Computed values

According to LDA on r2SCAN+rVV10 geometries, an m-ZrO2 (-111) slab in vacuum (P21/c, 6 cation layers) (bare film, 1 Zr replaced by Ce per 44 Å², dopants in the first cation layer) (remark: not checked against measurements) has a doping energy per Ce atom, fluorite CeO2 source and m-ZrO2 sink of -0.146 eV per Ce and a change in vacuum-level offset upon doping (face nearer the dopants minus far face) of -0.37 eV.